Simulation summary

Calculations on HfZr2TiO8 in Cm with GLLB-SC yield a computed bandgap energy of 5.19 eV.
With B3LYP, we obtain for Al7P3As2Sb2 in R3m (-4.5% (0001) biaxial strain, out-of-plane dimension fixed) a computed minimum direct energy gap of 2.085 eV.
With r²SCAN+rVV10, we obtain for SnWSe4 in P2/m a N(E) within ~0.2 eV of EF of 0.321 states/eV per atom.
Calculations on SiS2-type beryllium chloride ((100) in-plane biaxial strain of +1%) with GLLB-SC yield a CBM effective mass of 0.69 mₑ.
Calculations on In2GaAlSb4 in R3m ((0001) in-plane biaxial strain of +3%) with PET-OMat-S (machine-learned potential) yield a volume of 34.8 Å3/atom.
Calculations on Ga5AlPAs5 in Pm with LDA yield a computed bandgap energy of 0.39 eV.
Calculations on HfOS in P213 with PBEsol (remark: without LO-TO splitting) yield a highest optical phonon frequency at Γ of 606 cm^-1.
Calculations on a 2D form of Sb2Se2Te with r2SCAN yield an E_vac − E_CBM of 4.63 eV.
With CHGNet 0.3.0 (machine-learned potential), we obtain for hexagonal yttrium oxide in P-3m1 a softest optical mode frequency at q = 0 (negative if unstable) of 117.5 cm^-1.
Calculations on GeSiCSn in P3m1 ((0001) in-plane biaxial strain of +2.4%) with PET-MAD-S 1.6 (machine-learned potential) yield a volume of 19.2 Å3/atom.
With SevenNet-l3i5 (machine-learned potential), we obtain for TaV2WO8 in Cmm2 (remark: not the ground state; doubtful: it relaxed to a cell whose proportions differ from the given one's by over 8%) a softest optical mode frequency at q = 0 (negative if unstable) of 64.08 cm^-1.
Calculations on CoNi in R-3m with SevenNet-0 (machine-learned potential) yield a volume of 10.8 Å3/atom.